Q: What does r2SCAN ΔSCF on r2SCAN+rVV10 geometries give for a surface Rh atom (bonded to H and 9 Rh, and to C of the adsorbate; 0.1 Å above the adsorbate-free surface's top heavy atom) beside reacted GaMe3 (split into CH3Ga (on Rh) and 2 × CH3 (on Rh)) on clean (111) surface of rhodium (surface coverage 1.01 nm⁻²) (remark: its lab check passed, but had no case like this; other products may be lower)?
A: The rhodium 3d5/2 electron binding energy below the Fermi level after calibration against a single experimental peak is 307.08 eV, the Rh 3d5/2 CLS relative to the substrate component is -0.14 eV, the Rh 3d5/2 BE shift from the substrate line (initial-state part only) is -0.24 eV and the Rh 3d5/2 final-state shift vs. the substrate line is 0.10 eV.